LDA on r2SCAN+rVV10 geometries gives a free-standing (110) film of 8 cation layers cut from tetragonal (P42/nmc) ZrO2 (indexed on a 3.6 × 3.6 × 5.2 Å cell, with 2 H2O taken up on each face per 26 Å² cell) (remark: the same calculation in r2SCAN+rVV10 missed its lab check) a surface energy (mean of both faces, relative to the crystal and free H2O at 0 K) of -0.6 J/m2 and an energy change from the bare film (per H2O taken up, negative if favorable) of -2.236 eV.
one-shot HSE06 on r2SCAN+rVV10 orbitals and geometries gives a free-standing (111) slab of monoclinic (P21/c) HfO<sub>2</sub> with 8 cation layers (in-plane lattice: relaxed, reference area: as cut, surfaces: bare) (remark: not checked against measurements) a surface energy (mean of both faces) of 1.3 J/m2 and an energy relative to the bulk monoclinic (P21/c) phase of 249.1 meV per cation.
PBEsol on r2SCAN+rVV10 geometries gives a free-standing (010) slab of monoclinic (P21/c) Hf<sub>0.5</sub>Zr<sub>0.5</sub>O<sub>2</sub> with 6 cation layers (cations ordered in alternating Hf and Zr planes, 1 HF per surface, in-plane cell area 27 Å²) (remark: not checked against measurements) a surface energy (mean of both faces, relative to the crystal and free HF at 0 K) of 0.3 J/m2, an energy relative to the bulk monoclinic (P21/c) phase and free HF at 0 K of 86.2 meV per cation and an energy change from the bare film (per HF taken up, negative if favorable) of -1.797 eV.